DFT results

According to r2SCAN+rVV10, Au2TeSe2 in C2/m has an E_f of 0.10 eV per atom. At the r2SCAN+rVV10 level, Sb2OSeS in C2/m shows a mean atomic volume of 22.8 A^3/atom. At the DFT (r2SCAN) level, the (210) surface of SrPtCd in Pnma shows an electron work function of 3.09 eV. According to DFT (r2SCAN), Al2(CN2)C in P-4m2 (temperature: 300) has a κ_L along the highest-κ direction at 300 K (r2SCAN, BTE) of 62.95 W m⁻¹ K⁻¹, a direction-averaged phonon thermal conductivity of the isotopically pure crystal at 300 K from the Boltzmann transport equation with r2SCAN of 54.08 W m⁻¹ K⁻¹, a fractional four-phonon contribution to the inverse lifetime of heat-carrying phonons at 300 K from Boltzmann transport theory at the r2SCAN level of 24.0 %, a κ-weighted median phonon MFP (r2SCAN, BTE, 300 K) of 58.0 nm, a κ_ph,a (300 K, r2SCAN BTE) of 62.95 W m⁻¹ K⁻¹ and a phonon thermal conductivity along b at 300 K from r²SCAN Boltzmann transport calculations of 62.95 W m⁻¹ K⁻¹. At the DFT (r2SCAN) level, Ta2Ni3Se8 in Pbam (temperature: 300, carriers: holes, doping: 19) shows a μ_h (AMSET, 300 K, second-best axis) of 19 cm²/(V s), a Fröhlich scattering fraction for holes in the impurity-free crystal at 300 K of 84 %, an intrinsic hole–polar-phonon scattering rate at 300 K of 31.4 per ps, an AMSET-calculated mobility at 300 K for a hole concentration of 10¹⁹ cm⁻³ of 10 cm²/(V s), an electrical conductivity σ computed with AMSET for 10¹⁹ cm⁻³ hole doping at 300 K of 16 S/cm and a peak thermoelectric power factor (PF) for holes along the most favorable axis calculated with AMSET at 300 K of 37.0 μW/(cm K²). According to hybrid DFT (HSE06), CdInSbTe in R3m has a theoretical band gap of 0.73 eV. At the Boltzmann transport at a constant relaxation time (r2SCAN's bands fitted to HSE06's, with spin-orbit coupling) level, Cs2P2S6 in Immm (temperature: 900, bands: hse06, doping: 19) shows a S (n_e = 10¹⁹ cm⁻³, T = 900 K, constant τ) of -518 μV K⁻¹, a transport effective mass at an electron density of 10¹⁹ cm⁻³ and 900 K of 1.81 mₑ, a N_v*K* for 10¹⁹ electrons/cm³ at T = 900 K of 1.0, an n-type PF_max (900 K, τ = 10 fs) of 23.2 μW/(cm K²), a best-axis power factor S²σ at optimal electron doping at 900 K for a relaxation time of 10 fs of 40.6 μW/(cm K²) and an n-type PF_best/PF_worst at 900 K and the optimal doping for the best axis of 4.1. According to DFT (r2SCAN), CdGa4Sb4S in I-4 has a crystallographic density D_x of 5.38 g/cm³ and an energy of cohesion of 2.80 eV per atom. According to r2SCAN, from the optical spectrum, InSnSb in Imm2 has an intraband plasma frequency of 7.01 eV. According to DFT (r2SCAN), HfSe5 in Cmcm (remark: only rough, in a semimetal) has an intermediate-to-maximum principal plasma frequency ratio of 0.79. According to DFT (r2SCAN), the (01-11) surface plane of Au2Al3 in P-3m1 has an electron work function of 4.36 eV. At the r2SCAN, at 300 K with vibrations level, Sc3Ni4Ge2Si2 in Immm shows a r2SCAN volume at 300 K including vibrational effects of 14.76 A^3/atom. At the DFT (r2SCAN) level, La2Cd6Sn3 in P-62m shows an E_f of -0.41 eV per atom. At the r2SCAN, with the LDA for the positron level, Cu2ZnSnS4 in I-4 shows a lifetime of delocalized positrons in the perfect lattice of 202 ps. According to Boltzmann equation in r2SCAN+rVV10, with Na's mass set to 39.1, Na2MgTe2 in Ibam (temperature: 300, mass of: Na, mass: 39.1) has a r²SCAN BTE mode-averaged phonon linewidth normalized by frequency at 300 K with mass substitution on one element of 11.23 %. According to hybrid DFT (HSE06), AlSe4Cl4 in Pca21 has a theoretical minimum direct band gap of 1.96 eV, a theoretical band gap with SOC of 1.95 eV, a crystallographic density D_x of 2.75 g/cm³ and a formation energy with respect to competing phases of -14 meV/atom.